With r2SCAN+rVV10, we obtain for a shorted FeCAP made of (001)-oriented Pca21 Hf0.5Zr0.5O2 and W(110) electrodes (8 cation planes thick, ordered alloy, bcc W strained to fit the film, abrupt single-domain model, polarization counted from cubic fluorite, with 1/2 H added for each outermost cation at its top interface, polarized away from the top interface, planes counted from the interface that the polarization points away from) (remark: not checked against measurements) an out-of-plane polar cation–anion displacement in cation layer 2 of 0.28 Å, an out-of-plane polar cation–anion displacement in cation layer 3 of 0.30 Å, an out-of-plane polar cation–anion displacement in cation layer 4 of 0.30 Å, an out-of-plane polar cation–anion displacement in cation layer 5 of 0.30 Å, an out-of-plane polar cation–anion displacement in cation layer 6 of 0.31 Å and an out-of-plane polar cation–anion displacement in cation layer 7 of 0.31 Å.